Task: estimate the DFT-PBEsol result for BaSiSnSrZn₂ (space group #156).
Answer: c33 54.72 GPa, c44 31.51 GPa, Poisson's ratio from the Hill-averaged bulk and shear moduli 0.233, aggregate compressional wave velocity VP 4.060 km s⁻¹, S-wave velocity of the polycrystalline material 2.397 km s⁻¹ and Debye temperature from elastic constants 264.5 K

Q: What does DFT-PBEsol give for AgAlCd₂S₄ (space group #121)?
A: The c33 is 79.18 GPa, the c44 is 26.64 GPa, the Poisson's ratio from the Hill-averaged bulk and shear moduli is 0.368, the aggregate compressional wave velocity VP is 4.551 km s⁻¹, the S-wave velocity of the polycrystalline material is 2.079 km s⁻¹ and the Debye temperature from elastic constants is 246.6 K.

Task: estimate the DFT-PBEsol result for C₂Hf₄InSb (space group #187).
Answer: c33 261.3 GPa, c44 99.85 GPa, Poisson's ratio from the Hill-averaged bulk and shear moduli 0.259, aggregate compressional wave velocity VP 4.659 km s⁻¹, S-wave velocity of the polycrystalline material 2.656 km s⁻¹ and Debye temperature from elastic constants 341.3 K

Q: What does hybrid DFT (HSE06) give for C₃N₄Nb₇ (space group #187)?
A: The c33 is 864.4 GPa, the c44 is 156.7 GPa and the Poisson's ratio from the Hill-averaged bulk and shear moduli is 0.244.